Calculated properties

formula & space group & case & experiment & functional & formation energy from the elements [eV/atom] \\
\hline
IrGe2 & P2/m & - & - & r2SCAN meta-GGA & -0.24 \\
InGa15N16 & I-43m & - & - & r2SCAN meta-GGA & -0.60 \\
RbGa4Ge & Pmn2_1 & - & - & r2SCAN+rVV10 & -0.02 \\
Ca2Nb3Ge4 & P4_12_12 & - & - & r2SCAN meta-GGA & -0.57 \\
La2O3 & P21/m & - & La2O3 (A-type, P-3m1): formation enthalpy = -1794 kJ/mol & r2SCAN meta-GGA & -3.59 \\
LiCa2ICl3F & P-1 & - & - & r2SCAN+rVV10 & -2.65 \\
YPdAu & I4mm & - & - & r2SCAN meta-GGA & -0.89 \\
Sc2HfC2Bi2 & R-3m & - & - & r2SCAN+D4 & -0.74 \\
Ba2NiPtO6 & Pmn2_1 & - & - & r2SCAN+U & -1.84 \\
Ba10Ru2O13 & Cmmm & - & - & r2SCAN meta-GGA & -2.46 \\
Hf3NbGaGe7 & Imm2 & - & - & r2SCAN meta-GGA & -0.44 \\
ZnMo2O7 & P-421m & no spin & - & r2SCAN+U & -1.85 \\